DFT results

Formula  Symmetry  Case  Functional  Remark  Result
beta-gallium(III) oxide  -  In–Ca defect pair (In_Ga–Ca_Ga), charge 0, spin 1/2, on the Ga site with 6 O at a mean 2.00 Å and the Ga site with 6 O at a mean 2.00 Å, about C1 symmetry, nucleus: Ga with 4 O at 1.81 to 1.90 Å, 1.9 Å from the atom with the most spin  r2SCAN on HSE06 geometries  the isotropic part lacks core polarization; in a test radical the isotropic part was over 25% off the all-electron value  gallium-69 contact hyperfine constant -75.2 MHz; b(⁶⁹Ga) (axial hf term, A∥ = a + 2b) 1.60 MHz
amorphous oxide of Ga and Zn in the atomic ratio 1:1  -  Zn atom (bonded to 4 O at 1.87 to 1.99 Å), sample 6, generated by quenching, no defect introduced  r2SCAN with semicore states  such values missed their lab check; a learned potential made the glass  ⁶⁷Zn C_Q -16.6 MHz
bare ruthenium (0001) substrate  -  band of the rock of CH3 bonded to C (mixed with the skeletal bend at N bonded to two C and Ru; the 5th highest in wavenumber of 5 such; one mode per cell) at the reacting site after the step SiH3(NiPr2) → SiH3* + NiPr2*, 1.0 nm² per periodic cell  r2SCAN+rVV10  the product may have lower forms  share of the assigned vibration in the band 59 %
an N vacancy with added O near the interface of HfO2 on GaN(0001)  -  1.5 Å into the GaN from interface 1, the Ga face, (0001), of GaN against HfO2  HSE06  one site in one model  total spin moment in charge state +1 0.00 μ_B; minimum bond length at the O atom (O–Ga bond), charge state +1 2.014 angstrom; IAO charge of the O atom, charge state +1 -0.71 e
rutile tin dioxide  -  vacancy–Ga defect pair (V_O–Ga_Sn), charge +2, spin 1/2, about Cs symmetry, nucleus: Sn with 6 O at 2.02 to 2.20 Å, 2.2 Å from the atom with the most spin  PBEsol on HSE06 geometries  -  site spin magnetisation (Voronoi-cell integration) -0.006 electrons
hydroxylated hexagonal La2O3(0001), with 10.0 OH per nm²  -  C atom (in C6H17HfN2O; bonded to 3 H and C; one of 2 alike) of the adsorbed product of the step O-Hf(NEtMe)3* + H2O → O-Hf(NEtMe)2(OH)* + HNEtMe (earlier: Hf(NEtMe)4 binds at O-H and loses NEtMe as HNEtMe), coverage 0.83 per nm²  r2SCAN ΔSCF on r2SCAN+rVV10 geometries  its lab check passed, but had no case like this; one of several forms of this termination; the surface is metastable, as it has a lower form; the product may have lower forms; a little less sure, as it converged slowly  C 1s BE (vs. E_vac of the adsorbate-free surface, one-point calibration to experiment) 288.68 eV
Hf on Ga's site with added H near the interface of amorphous Al2O3 on β-Ga2O3(-201)  -  2.3 Å into β-Ga₂O₃ from interface 1  HSE06  one site in one model; shallow levels aren't counted; its depth differs with its charge  stable charge across the gap of β-Ga2O3 2 e
alpha-aluminum oxide  -  vacancy–Zn defect pair (V_O–Zn_Al), charge +2, spin 1/2, about C1 symmetry, nucleus: O with 3 Al at 1.87 to 2.02 Å and 1 Zn at 2.00 Å, with the most spin  HSE06  -  Np↑ − Np↓ in the atom's PAW sphere 0.179 electrons
cobalt monosilicide (CoSi)  P2₁3, #198  unsupported (100) film with a thickness of 3.07 nm, made, 56-atomic-layer slab, both surfaces Co/Si-terminated and cut 1.32 Å above the next Co/Si layer, T = 300 K, transport along the lower-conductance in-plane <100> direction, projected onto atomic spheres  r2SCAN  magnetic here, unlike the bulk, perhaps spuriously; functionals differ widely on its moments  fraction of the ballistic conductance carried by layer 7 from the top (Co) 2.1 %; fraction of the ballistic conductance carried by layer 8 from the top (Si) 0.1 %; fraction of the ballistic conductance carried by layer 9 from the top (Si) 0.1 %; fraction of the ballistic conductance carried by layer 10 from the top (Co) 2.7 %; fraction of the ballistic conductance carried by layer 11 from the top (Co) 2.4 %; fraction of the ballistic conductance carried by layer 12 from the top (Si) 0.1 %
NiCl adsorbed on Si-terminated NiSi2(111) precovered with 3.5 N(CH3)2 per nm²  -  1.15 nm² cell  rev-vdW-DF2  -  d_min(Ni–Si), adsorbate Ni to surface Si 2.28 angstrom; shortest nickel-nickel bond from adsorbate to surface 2.65 angstrom; Ni–Cl bond distance in the adsorbate 2.23 angstrom
Ge(100)-(2×1), with one Cl on each dimer atom  -  etch step (*Ge)2GeCl2 + HF(g) → (*Ge)GeCl2F + *GeH (HF breaking the Ge-Ge back bond; once the site has reacted with 1 Cl2), 1.28 nm² cell  transition-state theory on HSE06-D3(BJ)//r2SCAN+rVV10  r2SCAN+rVV10 missed its lab check on barriers; includes the strain of a crowded layer  log10 of the reaction rate per free site in s⁻¹ from the gas phase at 1 Torr and 25 °C -11.0; log10 of the reaction rate per free site in s⁻¹ from the gas phase at 1 Torr and 250 °C -4.6; log10 of the reaction rate per free site in s⁻¹ from the gas phase at 1 Torr and 600 °C -1.0; log₁₀ of the surface reaction rate constant k (s⁻¹) from the adsorbed state at 25 °C -4.7; log₁₀ of the surface reaction rate constant k (s⁻¹) from the adsorbed state at 250 °C 3.3
outward diffusion of N at the ferromagnetic Ni(111) surface  -  2.1 N atoms/nm², from the lowest-energy site at a depth of 2.15–4.3 Å to the lowest-energy site within 2.15 Å below the surface  BEEF-vdW + harmonic transition-state theory on rescaled rev-vdW-DF2 geometries and vibrations  the same calculation in rev-vdW-DF2 missed its lab check  log₁₀(k/s⁻¹) at 200 °C -3.2; log₁₀(k/s⁻¹) at 300 °C -0.4; log₁₀(k/s⁻¹) at 400 °C 1.6
Ti on Si's site near the interface of SiO2 on the polar faces of 4H-SiC  -  1.3 Å into the 4H-SiC from interface 2, the C face, (000-1), of 4H-SiC against SiO2, at a site bonded to 4 C  HISS  one site in one model; one charge is only metastable; includes a wider rearrangement of the stack  +2/+1 CTL referenced to the 4H-SiC VBM -1.10 eV
3C-SiC  F-43m  interstitial H, net spin 1 μB at charge 0 and 0 μB at charge -1, in a metastable form at charge 0  r2SCAN  one charge is never the lowest (negative U)  mass-weighted structural difference ΔQ = (Σ mi ΔR_i²)^½ between charge states 0 and -1 0.88 amu^½ Å; largest atomic displacement between the 0 and -1 charge states 0.07 angstrom
hydroxylated α-cristobalite SiO₂(101) (single silanols, 4.9 OH/nm²)  -  reaction O-H* + BH3 → O-BH2* + H2 (first ligand exchange), A_cell = 1.63 nm²  r2SCAN+rVV10  not checked against measurements  E(pre-reaction complex) − E(surface) − E(gas-phase reactant) -0.90 eV; ΔE_rxn (separated reactants → separated products) -1.35 eV; relative energy of the adsorbed product state before desorption (separated reactants = 0) -1.42 eV; gaseous product desorption energy 0.08 eV
MeOH adsorbed on InP(100)-(2×2), ending in P dimers with one H each  -  molecularly adsorbed at 0.72 per nm²  r2SCAN+rVV10  not checked against measurements  adsorption energy, negative when adsorption is favourable -0.51 eV